Calculated properties

Q: What does r2SCAN+rVV10 give for a shorted capacitor of polar (Pca21) Hf0.5Zr0.5O2 (001) between Ti-ended TiN(111) electrodes (8 cation planes thick, ordered alloy, rock-salt TiN strained to fit the film, abrupt single-domain model, polarization counted from cubic fluorite, with Nb in place of all the outermost cations and 1/2 O added for each outermost cation at its top interface, polarized toward the top interface, planes counted from the interface that the polarization points away from) (remark: not checked against measurements)?
A: The mean cation Bader charge in cation plane 1 is 2.21 e, the mean cation Bader charge in cation plane 2 is 2.67 e, the mean cation Bader charge in cation plane 3 is 2.67 e, the mean cation Bader charge in cation plane 4 is 2.67 e, the mean cation Bader charge in cation plane 5 is 2.67 e and the mean cation Bader charge in cation plane 6 is 2.67 e.